When Y2TeO6 (R-3) is calculated with r²SCAN, the computed band gap Eg is 3.6 eV.
When lithium sodium fluoride (Li4NaF5) (I4/mmm, #139) is calculated with HSE, the computed band gap Eg is 10.2 eV.